thermal ALD of Cu on Cu(111) from [CuCl]3, then NH3, then H2, doses: 10 Pa for 2 s then 100 Pa for 10 s then 100 Pa for 10 s, with 5 s purges; a mean-field microkinetic model on r²SCAN+rVV10//rev-vdW-DF2 (worse than guessing on published processes) (remark: this model missed its lab check; growth may be false or begin too cold, as the functionals may put it too far downhill; no growth of Cu; that may be false, as this functional puts deposition too far uphill); net per-cycle Cu growth at 100 °C: 0.00 atoms/nm²